Simulation summary

compound; space group; theory; formation energy [eV/atom]; measured
ZnP2; Pna21; r2SCAN meta-GGA; -0.3; ZnP2 (phase not stated): formation enthalpy -101.7 kJ/mol (298 K, relative to white phosphorus)